Simulation summary

Calculations on CaNiCu$_{2}$ (space group R3m) with PBEsol+SOC yield a near-Fermi-level density of states (DOS, window half-width ≈ 0.2 eV) of 0.457 states/eV per atom.

With DFT (LDA), we obtain for Hf3ON (space group R3m) (on the lattice of Hf3CN) a near-Fermi-level density of states (DOS, window half-width ≈ 0.2 eV) of 0.378 states/eV per atom.

With hybrid DFT (HSE06), we obtain for Ag$_{3}$Al (space group Cmmm) (using the Zn$_{3}$Al cell parameters) (remark: doubtful: it relaxed to a cell whose proportions differ from the given one's by over 8%) a near-Fermi-level density of states (DOS, window half-width ≈ 0.2 eV) of 0.205 states/eV per atom and a mean Fermi speed of 12.50 10⁵ m/s.

With DFT (PBEsol), we obtain for TaNb$_{2}$N$_{3}$ (space group Cm) a near-Fermi-level density of states (DOS, window half-width ≈ 0.2 eV) of 0.098 states/eV per atom.

In experiments on Ni3Co (Fm-3m), the ordered moment is 1.9 μB (for Co, neutron diffraction). With r2SCAN+SOC, we obtain for L12 Ni$_{3}$Co (space group Pm$\bar{3}$m) a near-Fermi-level density of states (DOS, window half-width ≈ 0.2 eV) of 1.413 states/eV per atom, a largest on-site spin moment of 1.988 Bohr magnetons and a highest atom-resolved orbital moment m$_{L}$ in absolute value of 0.110 Bohr magnetons.

With r2SCAN+SOC, we obtain for zinc monoxide (space group P4$_{2}$/mmc) a near-Fermi-level density of states (DOS, window half-width ≈ 0.2 eV) of 0.031 states/eV per atom.

Calculations on PdNiCuIn (space group I$\bar{4}$m2) with DFT (LDA) yield a near-Fermi-level density of states (DOS, window half-width ≈ 0.2 eV) of 0.310 states/eV per atom and a mean Fermi speed of 8.138 10⁵ m/s.

With mBEEF, we obtain for ordered ScP$_{0.25}$Sb$_{0.75}$ (space group Cmmm) a near-Fermi-level density of states (DOS, window half-width ≈ 0.2 eV) of 0.153 states/eV per atom.